Simulation summary

Ir (I4/mmm), substitutional Re atom, 1 out of 36
functional: r²SCAN
substitution energy: -0.76 eV